Computed values

a mean-field microkinetic model on r2SCAN+rVV10//rev-vdW-DF2 (worse than guessing on published processes) run on molybdenum thermal ALD on the Mo(321) surface by alternating MoO2Cl2 and Si2H6 pulses, doses: 10 Pa for 2 s then 100 Pa for 10 s, with 5 s purges (remark: this model missed its lab check; every site acts as a step edge in the model; some by-products' volatility is assumed; saturation is unsure, as dense layers rebuild the surface; no growth of Mo, with solid SiO2 favoured; that may be false, as this functional puts deposition too far uphill; not yet steady) finished: net number of Mo atoms deposited per unit area per cycle at 100 °C = 0.00 atoms/nm², net number of Mo atoms deposited per unit area per cycle at 200 °C = 0.00 atoms/nm²